Simulation summary

monoclinic Sr2IrInO6 in C2/m by hybrid DFT (HSE06) => max. atomic spin moment ms 1.079 μB